## F out-diffusion at the Mo(100) surface, 10.1 F/nm² adlayer (8/cell), weakest-bound atom, 2.15–4.3 Å deep → subsurface ≤ 2.15 Å deep, most stable site of each range, rest on the surface
BEEF-vdW on rescaled rev-vdW-DF2 geometries results
remark: not checked against measurements; not the effective barrier, as the route passes a lower minimum that would trap the atom
E$_{TS}$ − E$_{IS}$ without zero-point energy: 0.04 eV

## inward diffusion of O at the Al-terminated gamma-TiAl(110) surface, indices of the four-atom cell, the most weakly bound atom of an adsorbed layer of 4.4 O atoms/nm² (3 per cell), with the others left on the surface, from its most stable site up to 2.15 Å deep to that 2.15 to 5 Å deep
r2SCAN+rVV10 on rescaled rev-vdW-DF2 geometries results
remark: not checked against measurements; the slab may have a lower magnetic state; the shallow and deep sites lie at nearly one depth; not the effective barrier, as the route passes a lower minimum that would trap the atom
E$_{TS}$ − E$_{IS}$ without zero-point energy: 1.04 eV